Simulation summary

Crystal & Case & Functional & Remark & HfCl(OH)3 exit angle relative to the normal as it clears the surface [°] & Lateral center-of-mass kinetic energy of HfCl(OH)3 upon detachment from the surface [eV] & Rovibrational kinetic energy of HfCl(OH)3 as it clears the surface [eV] & Slab KE as the HfCl(OH)3 fragment clears the surface [eV] & Displacement of the most displaced slab atom as the departing HfCl(OH)3 clears the surface [angstrom] \\
\hline
Cl-substituted a-HfO2 that started with 6.7 OH per nm², with 1.7 Cl per nm² replacing OH & recoil ejection of Hf from the surface, outward normal kick of 12.68 eV, Hf site with 6 Hf-O and 1 Hf-Cl bonds to the surface, 3.57 Å down from the uppermost atom, 1.19 nm² surface cell at 0 K, one trajectory & r2SCAN molecular dynamics & may be off, as the trajectory didn't conserve energy well; a learned potential made the glass & 6 & 0.00 & 1.60 & 1.73 & 2.30 \\